Simulation summary

At the r2SCAN+U (U by linear response) level, Li4Fe3AlO8 (space group R-3m) shows an Eg (r2SCAN with its own linear-response U, no V) of 2.80 eV.